DFT results

DFT-r2SCAN run on intermetallic UAu4Zn2 [I4/mmm] finished: density = 14.87 g/cm³, energy above competing phases = -43 meV/atom, cohesive energy = 3.54 eV/atom, states at Fermi level = 0.49 per eV per atom
DFT-r2SCAN run on Ba3Cu2As2F2 [R-3m] finished: density = 5.74 g/cm³, energy above competing phases = 18 meV/atom, cohesive energy = 4.36 eV/atom
r2SCAN+rVV10 run on lead iodide PbI2 [P6_3/mmc] finished: density = 6.14 g/cm³, energy above competing phases = 81 meV/atom, cohesive energy = 2.65 eV/atom [experiment: PbI2 (2H, P-3m1): density = 6.16 g/cm³; PbI2 (P-3m1): cohesive energy = 1.97 eV per atom]
r2SCAN+rVV10 run on Bi2CdS4 [C2/m] finished: density = 5.89 g/cm³, cohesive energy = 3.18 eV/atom
DFT-r2SCAN run on KTeF5 [Pbcm] finished: density = 3.58 g/cm³, energy above competing phases = -42 meV/atom, cohesive energy = 3.65 eV/atom [experiment: density = 3.54 g/cm³ (single crystal, X-ray density, single-crystal X-ray diffraction)]
DFT-r2SCAN run on delafossite CuRhO2 [R-3m] finished: density = 7.04 g/cm³, energy above competing phases = -36 meV/atom, cohesive energy = 4.56 eV/atom
DFT-r2SCAN run on Th3CN2 [P-3m1] finished: density = 11.29 g/cm³, energy above competing phases = -2 meV/atom, cohesive energy = 7.15 eV/atom, states at Fermi level = 0.37 per eV per atom
r2SCAN+U run on 2H-BaMnO3 [P6_3/mmc] finished: density = 5.83 g/cm³ [experiment: BaMnO3 (β, hexagonal, P63/mmc): density = 6.07 g/cm³ (pycnometry)]
r2SCAN+rVV10 run on barium lead tin fluoride BaPbSnF6 [Cmcm] finished: density = 5.77 g/cm³, energy above competing phases = 66 meV/atom, cohesive energy = 4.62 eV/atom
DFT (LDA) run on CuInP2S6 [Cc] finished: density = 3.71 g/cm³
DFT-r2SCAN run on Eu2Cu4As5 [I4/mmm] finished: density = 7.49 g/cm³, energy above competing phases = 24 meV/atom, cohesive energy = 3.69 eV/atom, states at Fermi level = 0.57 per eV per atom
DFT-r2SCAN run on sodium thallium mercury fluoride NaTlHgF6 [I4mm] finished: density = 7.36 g/cm³, energy above competing phases = 45 meV/atom, cohesive energy = 3.04 eV/atom
DFT-r2SCAN run on GdThCN [P4/mmm] finished: density = 9.99 g/cm³, energy above competing phases = 36 meV/atom, cohesive energy = 6.65 eV/atom, states at Fermi level = 0.24 per eV per atom
DFT-r2SCAN run on zirconium nitride Zr3N4 [P2/m] finished: density = 5.07 g/cm³, cohesive energy = 6.65 eV/atom [experiment: Zr3N4 (cubic (c-Zr3N4), I-43d): density = 7.15 g/cm³]
BEEF-vdW run on intermetallic IrPd2Zn3 [Cmmm] finished: density = 11.48 g/cm³, states at Fermi level = 0.20 per eV per atom
DFT-PBE run on cubic Laves phase LaIr2 finished: density = 15.00 g/cm³, energy above competing phases = -115 meV/atom, cohesive energy = 7.01 eV/atom, states at Fermi level = 0.37 per eV per atom
DFT-r2SCAN run on Rb2CaHf11N16 [P2/m] finished: density = 9.52 g/cm³, energy above competing phases = 96 meV/atom, cohesive energy = 6.66 eV/atom
DFT-r2SCAN run on intermetallic MgPt2Au [P2/m] finished: density = 15.93 g/cm³, energy above competing phases = 116 meV/atom, cohesive energy = 4.56 eV/atom, states at Fermi level = 0.40 per eV per atom
r2SCAN+rVV10 run on lanthanum rhodium silicide LaRhSi [P2_13] finished: density = 6.93 g/cm³, energy above competing phases = -25 meV/atom, cohesive energy = 6.00 eV/atom, states at Fermi level = 0.30 per eV per atom
DFT-r2SCAN run on ThCo2Ge2 [I4/mmm] finished: density = 9.86 g/cm³, energy above competing phases = -54 meV/atom, cohesive energy = 5.20 eV/atom, states at Fermi level = 0.51 per eV per atom
r2SCAN+rVV10 run on intermetallic Sc2RuTl [P4/mmm] finished: density = 8.46 g/cm³, energy above competing phases = -94 meV/atom, cohesive energy = 4.93 eV/atom, states at Fermi level = 0.33 per eV per atom
DFT-PBE run on CsTh3As4 [R-3m] finished: density = 7.43 g/cm³, energy above competing phases = 20 meV/atom, cohesive energy = 5.09 eV/atom, states at Fermi level = 0.32 per eV per atom
r2SCAN+rVV10 run on cesium nitride CsN3 [C2/m] finished: density = 3.64 g/cm³, cohesive energy = 4.04 eV/atom [experiment: CsN3 (I4/mcm): density = 3.5 g/cm³ (approximate)]
DFT-r2SCAN run on LiMgAlF6 [R3] finished: density = 2.92 g/cm³, cohesive energy = 4.99 eV/atom
DFT-PBEsol run on silver scandium indium sulfide AgSc4InS8 [F-43m] finished: density = 3.65 g/cm³
DFT-r2SCAN run on trirutile-type Li2TiF6 finished: density = 3.08 g/cm³, energy above competing phases = -52 meV/atom, cohesive energy = 4.96 eV/atom
DFT-r2SCAN run on SrTaSbO6 [P312] finished: density = 6.17 g/cm³, energy above competing phases = 54 meV/atom, cohesive energy = 5.89 eV/atom
DFT-PBE run on CsLiPt3Ga4 [P4/mmm] finished: density = 8.37 g/cm³, energy above competing phases = 70 meV/atom, cohesive energy = 3.76 eV/atom, states at Fermi level = 0.37 per eV per atom
DFT-r2SCAN run on YZnAsO [P4/nmm] finished: density = 5.91 g/cm³, energy above competing phases = -27 meV/atom, cohesive energy = 4.86 eV/atom
r2SCAN+rVV10 run on CsCaPO4 [P31c] finished: density = 3.38 g/cm³, energy above competing phases = 69 meV/atom, cohesive energy = 5.40 eV/atom
DFT-PBE run on protactinium cobalt boride PaCoB4 [Cmmm] finished: density = 9.44 g/cm³, energy above competing phases = -7 meV/atom, cohesive energy = 6.75 eV/atom, states at Fermi level = 0.64 per eV per atom
DFT-r2SCAN run on intermetallic YPtZn [Pnma] finished: density = 9.98 g/cm³, energy above competing phases = -68 meV/atom, cohesive energy = 4.80 eV/atom, states at Fermi level = 0.48 per eV per atom